r2SCAN gives trigonal Mg<sub>6</sub>Pt<sub>2</sub>Ag [P-3m1] a near-Fermi-level density of states (DOS, window half-width ≈ 0.2 eV) of 0.338 states/eV per atom.

PET-MAD-S 1.6 (machine-learned potential) gives hexagonal Au<sub>2</sub>CuSn<sub>3</sub> [P6<sub>3</sub>22] an elastic constant C<sub>44</sub> of 24.70 GPa and a ν<sub>H</sub> of 0.402.

HISS gives ZnGeO<sub>3</sub> ilmenite a computed widest DOS gap near the Fermi level E<sub>F</sub> of 5.573 eV and a computed energy separation between the highest filled and lowest empty states of 5.573 eV.

PBEsol gives the point defect O<sub>i</sub> (q = 0) in hexagonal MgFe<sub>6</sub>P<sub>4</sub> [P-6m2] (vs. pure elements, 33 atoms/cell) a defect formation energy of -0.9 eV.

PBEsol predicts that the (110) surface of γ-CuI [F-43m] (6.3 Å film) has an ionization potential (IP) of 4.8 eV. Experimentally, CuI (F-43m) has an ionisation energy of 6 eV (photoemission threshold).

HSE06 gives the point defect Va<sub>Al</sub> (q = 0) in hexagonal ScAuAl [P-62c] (vs. pure elements, 36 atoms/cell) (remark: doubtful: it includes the strain energy of another functional's geometry) a defect formation energy of 2.1 eV.

TASK gives BaAg2GeSe4 [I222] a computed widest DOS gap near the Fermi level E<sub>F</sub> of 0.982 eV and a computed energy separation between the highest filled and lowest empty states of 0.982 eV. When it is measured, the band gap is 1.57 eV (orthorhombic).

optPBE-vdW gives the (110) facet of tetragonal Ag<sub>3</sub>Cu<sub>2</sub> [I4/mmm] (film thickness 7.9 Å) (remark: doubtful: it includes the strain energy of another functional's geometry) a specific surface energy of 1.1 J/m2.